DFT results

| Formula | System | Theory | Remark | Passivation reaction energy (negative if exothermic) exchanging atoms with O2 molecules and grey As (Fermi level at mid-gap of In0.5Ga0.5As) [eV] |
|---|---|---|---|---|
| As dangling bond (backed by two Ga and one In) with O in place of the As near the interface of Al2O3 on In0.5Ga0.5As(110) | 1.0 Å into the In0.5Ga0.5As from interface 2, lower (110) face of In0.5Ga0.5As against Al2O3 | HSE | one site in one model; a nearby site is lower; a lower state of another sort isn't counted; includes a wider rearrangement of the stack; not checked against measurements | -2.12 |